Simulation summary

reaction Rh(EtCp)(CO)2* → Rh(EtCp)(CO)* + CO* on Rh(111) precovered with 7.6 CO per nm², lateral cell area: 1.57 nm² by r2SCAN+rVV10//rev-vdW-DF2 (remark: the same calculation in rev-vdW-DF2 missed its lab check on clean surfaces' barriers; any barrier to entering the layer is left out; the slab's lower magnetic state isn't used) → apparent activation energy relative to the gas-phase reactant -3.52 eV
CH3CH2I* → C2H5* + I* on Ru(0001) at a DMPD precoverage of 1.3 nm⁻², 1.59 nm² cell, dmpd: 2,4-dimethylpentadienyl by rev-vdW-DF2 (remark: this method missed its lab check on clean surfaces' barriers; any barrier to entering the layer is left out; further bonds break past the saddle) → apparent activation energy relative to the gas-phase reactant -1.10 eV
reaction Mo(CH2CHCH2)Cp(CO)2* → Mo(CH2CHCH2)Cp(CO)* + CO* on Mo(110) precovered with 11.4 O per nm², lateral cell area: 1.75 nm² by rev-vdW-DF2 (remark: this method missed its lab check on clean surfaces' barriers; the layer has a lower arrangement that the search missed; the layer rearranges into a higher form than its reference, and a lower one may exist; only an estimate, as no saddle converged) → apparent activation energy relative to the gas-phase reactant -0.45 eV, change in transition-state energy from the clean surface, with both energies relative to the gas 4.34 eV